First-principles data

[TASK on r²SCAN+rVV10 geometries] (001)-oriented polar orthorhombic HfO₂ (space group Pca2_1) between short-circuited titanium-terminated TiN(111) electrodes, 8 cation planes thick, rock-salt TiN strained to fit the film, abrupt single-domain model, polarization counted from cubic fluorite, with 1/2 O removed for each outermost cation at its top interface, polarized toward the top interface (remark: the same calculation in HSE06 missed its lab check; electrons in the film probably pin an interface's barrier): n-type SBH (polarization away from the interface) = 1.36 eV, electron injection barrier at the electrode to which the polarization points = 0.39 eV, p-type Schottky barrier with polarisation pointing away from the interface = 4.44 eV, hole barrier height for polarization directed toward the interface = 5.41 eV
[PBEsol on r²SCAN+rVV10 geometries] (001)-oriented polar orthorhombic Hf₀.₅Zr₀.₅O₂ (space group Pca2_1) between short-circuited titanium-terminated TiN(111) electrodes, 8 cation planes thick, ordered alloy, at -1% biaxial strain, rock-salt TiN strained to fit the film, abrupt single-domain model, polarization counted from cubic fluorite (remark: the same calculation in HSE06 missed its lab check): electron injection barrier at the electrode to which the polarization points = 0.87 eV
[r²SCAN+rVV10] MFM capacitor at V = 0 (film: Pca21 ZrO₂ (001), both electrodes: Mo (110)), 8 cation planes thick, bcc Mo strained to fit the film, abrupt single-domain model, polarization counted from cubic fluorite, with 1/2 O removed and 1/2 N added for each outermost cation at its top interface, polarized away from the top interface (remark: the same calculation in HSE06 missed its lab check): n-type SBH (polarization away from the interface) = 1.29 eV, electron injection barrier at the electrode to which the polarization points = 1.37 eV, p-type Schottky barrier with polarisation pointing away from the interface = 3.12 eV, hole barrier height for polarization directed toward the interface = 3.03 eV
[LDA on r²SCAN+rVV10 geometries] a shorted capacitor of wurtzite Al0.86B0.14N (0001) between N-ended TiN(111) electrodes, 8 cation planes thick, ordered alloy with zigzag chains of the rarer cation, rock-salt TiN strained to fit the film, single domain (remark: the same calculation in HSE06 missed its lab check; an electrode reconstructed; an interface reacted): n-type SBH (polarization away from the interface) = 3.31 eV, electron injection barrier at the electrode to which the polarization points = 3.26 eV, p-type Schottky barrier with polarisation pointing away from the interface = 1.25 eV, hole barrier height for polarization directed toward the interface = 1.30 eV
[RPBE on r²SCAN+rVV10 geometries] shorted capacitor of polar (Pca21) Hf0.5Zr0.5O2 (001) on Ti-ended TiN(111) and under Ta(110), 8 cation planes thick, ordered alloy, rock-salt TiN and bcc Ta strained to fit the film, abrupt single-domain model, polarization counted from cubic fluorite, polarized away from the top interface (remark: the same calculation in HSE06 missed its lab check; the film became distorted at an interface): n-type SBH (polarization away from the interface) = 0.92 eV, electron injection barrier at the electrode to which the polarization points = 0.33 eV, p-type Schottky barrier with polarisation pointing away from the interface = 3.20 eV, hole barrier height for polarization directed toward the interface = 3.79 eV
[LDA on r²SCAN+rVV10 geometries] shorted PbZr₀.₅Ti₀.₅O₃-based FeCAP (P4mm phase, (001) orientation) with Cu(001) electrodes, 16 cation planes thick, ending in (Zr,Ti)O2 below and PbO above, ordered alloy, fcc Cu strained to fit the film, single domain, polarized away from the top interface (remark: the same calculation in HSE06 missed its lab check; an interface reacted; a band edge may be pinned at the Fermi level): n-type SBH (polarization away from the interface) = 0.79 eV, electron injection barrier at the electrode to which the polarization points = 0.13 eV, p-type Schottky barrier with polarisation pointing away from the interface = 1.55 eV, hole barrier height for polarization directed toward the interface = 2.21 eV
[RPBE on r²SCAN+rVV10 geometries] a shorted capacitor of wurtzite Al0.67Sc0.33N (0001) between Ni(111) electrodes, 8 cation planes thick, ordered alloy with zigzag chains of the rarer cation, fcc Ni strained to fit the film, abrupt single-domain model (remark: the same calculation in HSE06 missed its lab check): n-type SBH (polarization away from the interface) = 1.38 eV, electron injection barrier at the electrode to which the polarization points = 1.48 eV, p-type Schottky barrier with polarisation pointing away from the interface = 1.58 eV, hole barrier height for polarization directed toward the interface = 1.47 eV
[HSE06 band edges on the r²SCAN+rVV10 line-up] (001)-oriented polar orthorhombic ZrO₂ (space group Pca2_1) between short-circuited titanium-terminated TiN(111) electrodes, 8 cation planes thick, rock-salt TiN strained to fit the film, abrupt single-domain model, polarization counted from cubic fluorite, with 1/2 O removed and 1/2 F added for each outermost cation at its top interface, polarized toward the top interface (remark: this method missed its lab check): n-type SBH (polarization away from the interface) = 1.28 eV, electron injection barrier at the electrode to which the polarization points = 1.09 eV, p-type Schottky barrier with polarisation pointing away from the interface = 4.29 eV, hole barrier height for polarization directed toward the interface = 4.48 eV
[RPBE on r²SCAN+rVV10 geometries] MFM capacitor at V = 0 (film: Pca21 HfO₂ (111), both electrodes: Ru (0001)), 6 cation planes thick, hcp Ru strained to fit the film, abrupt single-domain model, polarization counted from cubic fluorite, with 1/2 O added for each outermost cation at its top interface, polarized toward the top interface (remark: the same calculation in HSE06 missed its lab check): n-type SBH (polarization away from the interface) = 2.06 eV, electron injection barrier at the electrode to which the polarization points = 2.58 eV, p-type Schottky barrier with polarisation pointing away from the interface = 2.54 eV, hole barrier height for polarization directed toward the interface = 2.02 eV
[RPBE on r²SCAN+rVV10 geometries] wurtzite-type Ga₀.₆₇Sc₀.₃₃N(0001) capacitor with N-terminated HfN(111) electrodes at zero bias, single-domain film of 8 cation layers, zigzag-chain ordering of the minority cation, abrupt interfaces, rocksalt HfN coherently strained to the film (remark: the same calculation in HSE06 missed its lab check; an electrode reconstructed): n-type SBH (polarization away from the interface) = 2.62 eV, electron injection barrier at the electrode to which the polarization points = 1.16 eV, p-type Schottky barrier with polarisation pointing away from the interface = 0.48 eV, hole barrier height for polarization directed toward the interface = 1.95 eV
[LDA on r²SCAN+rVV10 geometries] a shorted capacitor of wurtzite Al0.67Sc0.33N (0001) on Pt(111) and under W(110), 8 cation planes thick, ordered alloy with zigzag chains of the rarer cation, fcc Pt and bcc W strained to fit the film, abrupt single-domain model, polarized away from the top interface (remark: the same calculation in HSE06 missed its lab check; an electrode reconstructed): n-type SBH (polarization away from the interface) = 0.76 eV, electron injection barrier at the electrode to which the polarization points = 1.84 eV, p-type Schottky barrier with polarisation pointing away from the interface = 2.11 eV, hole barrier height for polarization directed toward the interface = 1.03 eV
[TASK on r²SCAN+rVV10 geometries] shorted PbZr₀.₅Ti₀.₅O₃-based FeCAP (P4mm phase, (001) orientation) with Ag(001) electrodes, 16 cation planes thick, ending in (Zr,Ti)O2 below and PbO above, ordered alloy, fcc Ag strained to fit the film, single domain, polarized away from the top interface (remark: the same calculation in HSE06 missed its lab check; an interface reacted): n-type SBH (polarization away from the interface) = 1.71 eV, electron injection barrier at the electrode to which the polarization points = 0.42 eV, p-type Schottky barrier with polarisation pointing away from the interface = 1.70 eV, hole barrier height for polarization directed toward the interface = 2.99 eV